r2SCAN gives trigonal Mo2ZrN4 (P-31m) a density of 7.08 g/cm³, an energy above competing phases of -39 meV/atom, a cohesive energy of 6.17 eV/atom and a states at Fermi level of 0.02 per eV per atom. r2SCAN+U gives monoclinic ScFeZn2O5 (Pm) an energy of formation of -2.32 eV per atom. r2SCAN+rVV10 predicts that wurtzite ZnTe (P63mc) has an energy of formation of -0.53 eV per atom. Experimentally, ZnTe (zincblende, F-43m) has a formation enthalpy of -120.5 kJ/mol (298 K). HSE06 gives rhombohedral ZrMgN2 (R-3m) a calculated band gap of 2.08 eV. r2SCAN gives orthorhombic Mn4MoC2 (Cmcm) a shear modulus of 79 GPa and a Young's modulus of 193 GPa. r2SCAN predicts that tetragonal Ir5Ni2Fe9 (P4/mmm) has an energy of formation of -0.11 eV per atom. r2SCAN+U gives rhombohedral NiZnCdMg4O7 (R3m) a density of 5.36 g/cm³ and an energy above competing phases of 53 meV/atom. r2SCAN+rVV10 gives trigonal TiSe2 (P-31m) (element: Mg) a calculated band gap once filled with Mg of 0.00 eV. r2SCAN+U predicts that YCrO4 (I41/amd) has a shear modulus of 50 GPa and a Young's modulus of 134 GPa. r2SCAN gives monoclinic GeTaN3 (Cc) an energy of formation of -0.51 eV per atom. r2SCAN predicts that tetragonal Ru2TeO6 (P42/mnm) has a net moment of 0.00 μB per atom. r2SCAN predicts that orthorhombic Al2ZnSi2 (Pmma) has a volume of 17.4 Å³ per atom. r2SCAN predicts that Zr4Mo3Mn5 (P-6m2) has an energy of formation of -0.14 eV per atom. r2SCAN+rVV10 gives tetragonal MnRbP (P4/nmm) a bulk modulus of 29 GPa. r2SCAN predicts that monoclinic SiP2O7 (C2/c) has a shear modulus of 53 GPa and a Young's modulus of 138 GPa. r2SCAN gives tetragonal Nb3O7 (I4/mmm) an energy of formation of -2.85 eV per atom. r2SCAN gives orthorhombic Be2BCN (Pmmn) a volume of 7.2 Å³ per atom. HSE06 predicts that Be3BO4 (P-42m) has a Young's modulus in HSE06 of 205 GPa, a shear modulus in HSE06 of 79 GPa, a bulk modulus in HSE06 of 165 GPa and a Young's modulus over density of 77.2 GPa cm³/g. r2SCAN gives the (21-30) surface of hexagonal Ru2FeB (P63/mmc) a work function of 4.26 eV. r2SCAN+rVV10 predicts that monoclinic WRuO5 (P21) has a calculated band gap of 0.00 eV. r2SCAN+rVV10 predicts that monoclinic Ag3KSe2 (C2/m) has a net moment of 0.00 μB per atom. r2SCAN+U gives monoclinic HfNi2BaO6 (Cm) an energy of formation of -2.31 eV per atom. r2SCAN+rVV10 predicts that triclinic ScFeGeSe5 (P-1) has a net moment of 0.00 μB per atom. r2SCAN+U predicts that rhombohedral Sn3MnCu2O8 (R-3m) has an energy of formation of -1.56 eV per atom. r2SCAN gives monoclinic WAl2N4 (Cc) a volume of 13.0 Å³ per atom. PBEsol+DMFT at 600 K, paramagnetic predicts that monoclinic CoAgF5 (C2/c) (double counting: following, bands: pbesol, kelvin: 600) has a gap of the paramagnet by DMFT of 3.3 eV, a paramagnet's largest lasting local moment along one axis by DMFT of 3.81 μB and a largest instantaneous local moment along one axis by DMFT of 3.83 μB. r2SCAN predicts that monoclinic AlSiO2N (Cc) has a net moment of 0.00 μB per atom. r2SCAN+rVV10 gives LaAg3SnO5 (P2) a net moment of 0.00 μB per atom. r2SCAN+rVV10 predicts that monoclinic Hf2TeO6 (P21/c) has an energy of formation of -2.93 eV per atom. r2SCAN predicts that tetragonal InTiCo2 (P4/mmm) has a bulk modulus of 138 GPa. r2SCAN+U+rVV10 gives monoclinic MnAgSbO4F2 (P21/c) a volume of 12.1 Å³ per atom. G0W0@r2SCAN predicts that orthorhombic BeSiN2 (Pna21) has a calculated least direct gap by G0W0 with spin-orbit coupling of 7.58 eV and a calculated excess of the least direct gap over the band gap by G0W0 with spin-orbit coupling of 0.18 eV.